Simulation summary

Compound, Space group, System, Method, Remark, Result
Ag₃BaSb₂(110), C2/m, 8.8 Å thick, DFT-HSE06, -, density of states within about 0.2 eV of the Fermi level 0.151 states/eV per atom
Cu₄AgCa₂As₃, P4̄m2, -, DFT-HSE06, -, density of states within about 0.4 eV of the Fermi level 0.220 states/eV per atom
NiPtCoSi₃, R3m, "neutral Pt antisite on the Ni site, 24-atom supercell", DFT-HSE06, -, density of states within about 0.4 eV of the Fermi level 0.360 states/eV per atom
MgRh2Pt, P4/mmm, "Cd substituting for Mg, 1 in 8", DFT-r2SCAN, -, density of states within about 0.4 eV of the Fermi level 0.799 states/eV per atom
Lu2NbVO8, C2, -, DFT-HSE06, doubtful: it includes the strain energy of another functional's geometry, energy of mixing from LuNbO4 and LuVO4 in the C2/c structure 8.377 meV/atom
In₆N₂PAs₃, P1, "C incorporated on the As sublattice (site 2 of 3), 1 of 6 replaced", SOGGA11, -, substitution energy 2.74 eV
Sr2Ni2As2N, C2/m, "(010) surface, 4.0 Å film", HSEsol, -, density of states within about 0.2 eV of the Fermi level 0.301 states/eV per atom
Zr₃SeS, Cmcm, -, DFT (LDA), doubtful: it includes the strain energy of another functional's geometry, energy of formation -1.26 eV/atom
Ag₂Co₃, P3m1, -, DFT-HSE06, -, density of states within about 0.4 eV of the Fermi level 0.289 states/eV per atom; spin polarisation near the Fermi level -21.05 %; largest spin moment on one atom 2.296 μB
Pt₃YAs(100), I4mm, 8.0 Å thick, HISS, -, computed band gap 0.00 eV
Cr12GaSn2, I4/m, -, DFT-r2SCAN, -, energy of formation 0.34 eV/atom
LiTlCl4, C2/m, "sheet, 3 layers", HISS, -, electron affinity 5.42 eV
CdMgS₂, Cm, -, SOGGA, -, computed band gap 2.03 eV
IrPd3In4, P4/mmm, "neutral In vacancy (next to 6 In and 8 Pd), 32-atom cell, from the pure elements", MS-PBEl, doubtful: it includes the strain energy of another functional's geometry, defect formation energy 1.54 eV
La2AgIn3, P3m1, "neutral In-on-Ag antisite, 36-atom cell", DFT-r2SCAN, -, mean outward shift of the defect site's first shell of neighbours 0.060 Å; largest shift of a host atom 0.093 Å
AuNbTa₄, Amm2, -, HSEsol, -, density of states within about 0.4 eV of the Fermi level 0.662 states/eV per atom; energy of mixing from Nb5Au and Ta5Au in the Cmmm structure -12.74 meV/atom